DFT results

GaN, magnesium-on-gallium substitution adjacent to a beryllium-on-gallium substitution, M_tot = 1 μ_B at q = +1, M_tot = 0 μ_B at q = 0 | DD-r2SCAN (remark: one charge is never the lowest (negative U); the spin is unsure; such values missed their lab check) | ħΩ (charge +1, +1/0 configuration coordinate): 52 meV | reorganization energy in charge state 0, from the optimized geometry of charge state +1: 1.20 eV | Huang–Rhys factor on the q = 0 potential energy surface, starting from the q = +1 structure: 26 | ħΩ (charge 0, +1/0 configuration coordinate): 44 meV | PL band width W(0 K) for electron capture by the +1 state: 0.59 eV